First-principles data

DyRh3B [Pm-3m] / r2SCAN meta-GGA / density ρ: 11.04 g/cm^3 / energy above the lowest-energy combination of other phases: -53 meV per atom / total DOS at the Fermi energy: 0.60 per eV per atom
monoclinic tricalcium uranate (Ca3UO6) [P21/c] / r2SCAN meta-GGA / density ρ: 5.34 g/cm^3 / energy above the lowest-energy combination of other phases: 25 meV per atom / cohesive energy: 6.27 eV per atom
BaSrFe4O8 [P31m] / r2SCAN meta-GGA / density ρ: 4.65 g/cm^3 / energy above the lowest-energy combination of other phases: -31 meV per atom / cohesive energy: 5.41 eV per atom
ThCr2Si2-type Co2TlSe2 / r²SCAN+rVV10 / density ρ: 7.84 g/cm^3 / energy above the lowest-energy combination of other phases: 48 meV per atom / cohesive energy: 3.81 eV per atom / total DOS at the Fermi energy: 0.48 per eV per atom
rhombohedral potassium dithioferrate (KFeS2) [R-3c] / r2SCAN meta-GGA / density ρ: 2.62 g/cm^3 / energy above the lowest-energy combination of other phases: 94 meV per atom / cohesive energy: 3.80 eV per atom; vs observed: KFeS2 (C2/c): density 2.563 g/cm³
rhombohedral Ag3TlO3 [R-3c] / r2SCAN meta-GGA / density ρ: 8.21 g/cm^3 / energy above the lowest-energy combination of other phases: 43 meV per atom / cohesive energy: 3.08 eV per atom / total DOS at the Fermi energy: 0.09 per eV per atom
tetragonal TiCu4S4 [I-42m], no spin / r2SCAN meta-GGA / density ρ: 4.62 g/cm^3 / cohesive energy: 4.29 eV per atom
rhombohedral Cu3PtTm2 [R-3m] / r2SCAN meta-GGA / density ρ: 12.13 g/cm^3 / total DOS at the Fermi energy: 0.53 per eV per atom
monoclinic RhLa4LiSi4 [P21/m] / DFT (PBE) / density ρ: 5.55 g/cm^3 / energy above the lowest-energy combination of other phases: 38 meV per atom / cohesive energy: 4.97 eV per atom / total DOS at the Fermi energy: 0.61 per eV per atom
trigonal IrHfGe [P31m], no spin / r2SCAN meta-GGA / density ρ: 14.93 g/cm^3 / cohesive energy: 6.68 eV per atom / total DOS at the Fermi energy: 0.44 per eV per atom
tetragonal rhodium vanadate (RhVO4) [P-421m] / r2SCAN meta-GGA / density ρ: 5.99 g/cm^3 / energy above the lowest-energy combination of other phases: -26 meV per atom / cohesive energy: 5.42 eV per atom
trigonal Mo7V3Al2O18 [P3] / r²SCAN+U / density ρ: 5.91 g/cm^3 / energy above the lowest-energy combination of other phases: 27 meV per atom
LiBiO2 [P4mm] / rev-vdW-DF2 / density ρ: 7.24 g/cm^3 / energy above the lowest-energy combination of other phases: 76 meV per atom
rhombohedral silver antimony sulfide (AgSbS2) [R3] / r²SCAN+rVV10 / density ρ: 4.70 g/cm^3 / energy above the lowest-energy combination of other phases: 90 meV per atom / cohesive energy: 3.20 eV per atom; vs observed: AgSbS2 (miargyrite, C2/c): density 5.25 g/cm³
tetragonal HgPd [I41/amd] / r2SCAN meta-GGA / density ρ: 14.51 g/cm^3 / energy above the lowest-energy combination of other phases: 82 meV per atom / cohesive energy: 2.42 eV per atom / total DOS at the Fermi energy: 0.35 per eV per atom; vs observed: HgPd (potarite, P4/mmm): density 15.09 g/cm³ (calculated from cell, X-ray)
monoclinic TiMnGd2O6 [P21/c] / DFT (PBE) / density ρ: 7.04 g/cm^3 / energy above the lowest-energy combination of other phases: 46 meV per atom / cohesive energy: 6.48 eV per atom